## the aqueous cleavage of the Ge-Si bond of GeHF2-SiH3 (a cluster model of SiGe) by HF, 3 further explicit waters, etchant at 1 mol/L, direct path with no adduct
LC-ωPBE-D3(BJ)/SMD//B3LYP-D4 results
remark: this method missed its lab check; ωB97M-V's barriers for Ge and SiGe are far above those from measured etch rates
largest free energy barrier at 25 °C measured from the reactants or any preceding minimum: 188.6 kJ/mol
log10 of the reaction rate per bond in 1/s from the Eyring equation at 25 °C with 1 M etchant: -20.2

## the aqueous cleavage of the Si-O bond of Si(SiH3)3-OH (a cluster model of silicon) by HF2⁻, 3 further explicit waters, etchant at 1 mol/L, an alternative to the lowest path found, direct path with no adduct
ωB97M-V/SMD//B3LYP-D4 results
remark: this method missed its lab check
largest free energy barrier at 25 °C measured from the reactants or any preceding minimum: 58.4 kJ/mol